Formula & Symmetry & Case & Functional & Remark & Result \\
\hline
adsorbate-free anatase TiO2(101) & - & reaction AlMe3 → AlMe2* + Me* (dissociative adsorption), 1.16 nm² surface cell & r2SCAN+rVV10 & this method missed its lab check on barriers & barrier height ΔE‡ referenced to the adsorbed reactant state 0.36 eV; energy of the transition state with respect to the infinitely separated reactants -1.31 eV; ΔE‡_rev 0.56 eV \\
SiF2I2 + HI → SiFI3 + HF (gas-phase protonolysis) & - & - & PW6B95-D3(BJ)//ωB97X-D3(BJ) & - & enthalpy change from reactants to products at 298 K 63.9 kJ mol⁻¹ \\
bare CoSi2(111), ending in a Si-Co-Si trilayer & - & recoil ejection of Si from the surface, kick along the outward normal to the Si atom, which has 3 Si-Si and 3 Si-Co bonds to the surface and is outermost, 1.10 nm² cell at 0 K & RPBE on r2SCAN geometries & not checked against measurements & neutral Si removal energy at frozen geometry 5.40 eV \\
O4SiZr & I4_1/amd, tetragonal & F_O-V_O, charge +3, atom: O with 2 Si at 1.69 to 1.72 Å and 2 Zr at 2.38 to 2.53 Å, 1.7 Å from the defect & r2SCAN & - & ground-state Bader charge of O -1.61 e; Bader charge difference Δq of O (defective minus pristine crystal) -0.13 e \\